At the r2SCAN level, the point defect V_Ag^{0} in AgCu2 (Fd-3m) (simulation box of 24 atoms) shows an electronic density of states near the Fermi level (within about 0.4 eV) of 0.293 states/eV per atom.